With DFT-r2SCAN, we obtain for Ca3Ga4Si2 (space group C2/m, monoclinic) an ε′(633 nm) of 6.8 and an imaginary part of the dielectric function at 633 nm of 17.
Calculations on YMn4Am3O12 (space group Pm) with r2SCAN+U yield an average QTAIM charge of Y of 2.25 e, an average QTAIM charge of Mn of 1.79 e, an average QTAIM charge of Am of 2.10 e and an average QTAIM charge of O of -1.31 e.
With DFT-r2SCAN, we obtain for Cu4TeSe2S (space group I-4) an imaginary dielectric function ε2 (interband only) at 0.5 eV of 69, an imaginary dielectric function ε2 (interband only) at 0.75 eV of 34, an imaginary dielectric function ε2 (interband only) at 1 eV of 11, an imaginary dielectric function ε2 (interband only) at 1.25 eV of 5.3, an imaginary dielectric function ε2 (interband only) at 1.5 eV of 2.9 and an imaginary dielectric function ε2 (interband only) at 2 eV of 1.2.
With r2SCAN+U, we obtain for Y2CoCrO6 (space group P21/c) a cobalt site moment of 0.10 μB and a chromium site moment of 2.39 μB.
Calculations on Ba2CaPbSe4 (space group P2/m) with r2SCAN shifted to the HSE06 gap with spin–orbit coupling yield a 589 nm refractive index along an indicatrix axis inclined at 8° to a of 2.75, a refractive index n for 589 nm light polarised almost normal to the a–b plane of 2.82 and a refractive index along the b axis at 589 nm of 2.86.
Calculations on Sr3GeO5 (space group I4cm) with r2SCAN shifted to the HSE06 gap yield a refractive index at 589 nm (E ⊥ c) of 1.83 and an index of refraction for c-polarized light (589 nm) of 1.85.
With r2SCAN+rVV10, we obtain for PbIrF7 (space group P-1, triclinic) a number of electrons in occupied 6s states per Pb atom of 1.9, a mean energy of the filled lead 6s states measured from the valence band edge of -5.03 eV, a number of electrons in occupied 6p states per Pb atom of 0.6, a mean energy of the filled lead 6p states measured from the valence band edge of -3.90 eV, a number of electrons in occupied 5d states per Ir atom of 6.0 and a mean energy of the filled iridium 5d states measured from the valence band edge of -4.73 eV.
Calculations on CdSn2Cl6 (space group C2/m) with DFT-HSE06 yield a calculated minimum direct band gap of 3.92 eV, a calculated E_gap with SO coupling of 3.69 eV and a calculated lowest direct energy gap with spin–orbit effects of 3.88 eV.